DFT results

1. Sc<sub>2</sub>AgCu<sub>2</sub> (I4/mmm, no. 139): vdW-DF mean density of states in a window of roughly ±0.2 eV centred on E<sub>F</sub> 0.645 states/eV per atom